tetragonal V₅W₄Fe (P4/mmm, No. 123) by r²SCAN -> DOS at EF 0.55 per eV per atom
Cs3ZnI5 (Pnma) by r2SCAN+rVV10 shifted to the HSE06 gap -> E_onset (direct absorption, α = 1/μm) 4.39 eV, computed onset energy in excess of the band gap Eg 0.12 eV, E_onset (direct absorption, α = 10/μm) 4.86 eV, 589 nm absorption coefficient due to k-conserving transitions 0.00 per μm, ideal solar cell efficiency for a 0.5 μm thick absorber with direct absorption only 0.0 %
orthorhombic V₅Cr₅P₆ (Amm2, No. 38) by r²SCAN -> resistivity–mean free path product along the worst axis 26.4 ×10⁻¹⁶ Ω m², spin polarization P of the electric current -32 %
monoclinic CuIn₅Te₈ (C2, No. 5) by r2SCAN+rVV10 -> bulk elastic modulus 30 GPa
monoclinic Tl₄WF₇ (C2/m, No. 12) by HSE -> computed minimum direct energy gap 1.81 eV
triclinic HfPd₄Au₂ (P1, No. 1) by r²SCAN -> mean Bader basin volume V_Bader of Hf 12.3 Å³, mean Bader basin volume V_Bader of Pd 16.2 Å³, mean Bader basin volume V_Bader of Au 18.2 Å³
tetragonal Pd₆ZnIn (P4/mmm, No. 123) by r²SCAN -> mean imaginary dielectric constant ε₂ due to interband transitions at wavelengths of 800 to 2500 nm 32
Ca2CuRuO6 (P21/c) by r²SCAN -> modulus of rigidity 74.0 GPa, E 193 GPa, Poisson coefficient 0.30, mass per unit volume 5.11 g/cm3, bulk modulus (K) 164 GPa, universal elastic anisotropy (AU) 0.14